Calculated properties

La₂NiAg (space group P2₁/m)
functional: SG4
density of states within about 0.4 eV of the Fermi level: 0.909 states/eV per atom

Ba₃CrN₃ (space group P6₃/m), C dopant on a N site, 1 out of 12
functional: DFT-r2SCAN
density of states within about 0.4 eV of the Fermi level: 0.097 states/eV per atom
spin polarisation near the Fermi level: -11.36 %
net spin moment of the cell: 0.990 μB
largest spin moment on one atom: 0.033 μB

Cu₃Sn (space group P6₃/mmc), Zr dopant on a Sn site, 1 out of 6
functional: DFT-HSE06
density of states within about 0.4 eV of the Fermi level: 0.264 states/eV per atom

Ni₅Ag₃ (space group Cmmm)
functional: N12
density of states within about 0.4 eV of the Fermi level: 1.470 states/eV per atom
spin polarisation near the Fermi level: -37.50 %
largest spin moment on one atom: 0.409 μB

Hf3Ti4C2N5 (space group R3m)
functional: DFT-PBEsol
density of states within about 0.4 eV of the Fermi level: 0.326 states/eV per atom

La2CoNiN (space group P4/mmm), neutral Ni vacancy, 30-atom cell
functional: AM05
density of states within about 0.4 eV of the Fermi level: 0.680 states/eV per atom

CaNb2Ir2 (space group I4/mmm), Ta substituting for Nb, 1 in 10
functional: DFT-r2SCAN
density of states within about 0.4 eV of the Fermi level: 0.491 states/eV per atom

La2Fe2GeSi (space group P4mm), Al substituting for Si, 1 in 4
functional: r2SCAN+SOC
density of states within about 0.4 eV of the Fermi level: 0.852 states/eV per atom

HfTa2MoC4 (space group I-4m2)
functional: HSE12s
density of states within about 0.4 eV of the Fermi level: 0.312 states/eV per atom

YRh3P (space group I4mm), neutral Y vacancy, 25-atom cell
functional: GAM
density of states within about 0.4 eV of the Fermi level: 0.779 states/eV per atom

CaLa2Cu3 (space group P4/mmm), Hf substituting for La, 1 in 8
functional: LAK
density of states within about 0.4 eV of the Fermi level: 0.725 states/eV per atom

CaLa13Zr2 (space group Amm2), middle pair
functional: DFT-HSE06
density of states within about 0.4 eV of the Fermi level: 1.225 states/eV per atom